First-principles data

crystal  space group  functional  remark  enthalpy of formation [eV per atom]
KZnSH  No. 166  DFT-HSE06  -  -0.73
GePtO4  No. 109  WC  doubtful: it includes the strain energy of another functional's geometry  -1.12
NiAuIn2  No. 160  RPA@PBEsol  doubtful: it includes the strain energy of another functional's geometry  0.09
ordered Sn0.7Si0.3  No. 160  PET-OMAD-S (machine-learned potential)  -  0.10